Calculated properties

MACE-MPA-0 (machine-learned potential) gives Li2Al2SiGe3O12 in P1 a formation enthalpy of -2.41 eV atom⁻¹.

PET-OMAD-S (machine-learned potential) gives Al2PSb in P3m1 an atomic volume of 24.5 Å³/atom.